First-principles data

Compound	System	Theory	Remark	Core-level Zn 2p3/2 binding-energy shift (relative to the substrate's own line) [eV]
fluorinated wurtzite-phase ZnO(10-10) carrying 11.9 F/nm²	surface Zn atom (bonded to 2 F and 2 O, and to O of the adsorbate; 1.0 Å below the adsorbate-free surface's top heavy atom) beside reacted hexafluoroacetylacetone (enol) (split into C5HF6O2 (on Zn) and H (on O)), coverage 0.75 per nm²	HSE06 ΔSCF on r²SCAN+rVV10 geometries	its lab check passed, but had no case like this; the surface is metastable, as it has a lower form; other products may be lower	0.39